DFT results

* Sr4Ni3PdIn4 (space group Pm, monoclinic), +1% biaxial strain in the (010) plane: GGA-PBEsol density of states within about 0.4 eV of the Fermi level 0.613 states/eV per atom, mean in-plane stress, positive in tension 0.697 GPa
* HfTiAsSb (space group P3m1, trigonal), P3m1 order with 12% unlike pairs: r2SCAN-L density of states within about 0.4 eV of the Fermi level 0.604 states/eV per atom
* Y6As2SbBi3 (space group C2/m, monoclinic), -1.5% uniaxial strain along [100]: r²SCAN density of states within about 0.4 eV of the Fermi level 0.126 states/eV per atom, energy relative to the unstrained cell 2.778 meV/atom, uniaxial stress, positive in tension -2.088 GPa
* Fe3Pt2Pd (space group P4/mmm, tetragonal), spins up-up-down: WC density of states within about 0.4 eV of the Fermi level 1.246 states/eV per atom, spin polarisation near the Fermi level -10.45 %, largest spin moment on one atom 2.858 μB, energy relative to the parallel start 163.9 meV per Fe atom
* MoSeTe (space group P1, triclinic): r2SCAN+D3(BJ) density of states within about 0.4 eV of the Fermi level 0.267 states/eV per atom
* C4N5O3 (space group P-1, triclinic), at 4.5 GPa: LDA density of states within about 0.4 eV of the Fermi level 0.192 states/eV per atom
* CdZr3C2 (space group P63/mmc): GGA-PBEsol density of states within about 0.4 eV of the Fermi level 0.489 states/eV per atom
* HfCrNb2C4 (space group C2/m, monoclinic), spins alternating (001) planes: r²SCAN density of states within about 0.4 eV of the Fermi level 0.315 states/eV per atom, largest spin moment on one atom 2.394 μB
* Cr2Ru5Rh5 (space group P-4m2): GGA-PBEsol density of states within about 0.4 eV of the Fermi level 1.145 states/eV per atom, energy relative to the Pmmm order -1.397 meV/atom
* Pd9NiAg2 (space group P4/mmm, tetragonal), -3% biaxial strain in the (001) plane: r²SCAN density of states within about 0.4 eV of the Fermi level 1.047 states/eV per atom, spin polarisation near the Fermi level -30.19 %
* HfMn3Ga8 (space group P3m1, trigonal), at 6 GPa: WC density of states within about 0.4 eV of the Fermi level 0.468 states/eV per atom, spin polarisation near the Fermi level 0.70 %, largest spin moment on one atom 3.405 μB
* VMoSiGe3 (space group Cm, monoclinic): HSE06 density of states within about 0.4 eV of the Fermi level 0.283 states/eV per atom